crystal	space group	system	method	remark	result
Al8Mo3	C2/m, monoclinic	Al_Mo-V_Mo pair, lattice parameter β = 101 deg	r2SCAN + transition-state theory with r2SCAN vibrations	this method missed its lab check on diffusion in compounds; a lower path may exist; uses lower magnetic states in which it wasn't relaxed; the path runs obliquely to this direction; an unusually large prefactor, for which the harmonic approximation is untested	lg D of the migrating defect in the [001] direction (c axis), D in cm² s⁻¹, 300 °C -49.7
gas-phase EI fragmentation N2F2 + e⁻ → [NF]⁺ + NF + 2e⁻	-	parent molecule: difluorodiazene	PBE0-D3(BJ)//ωB97X-D3(BJ)	-	thermochemical onset at 0 K 16.12 eV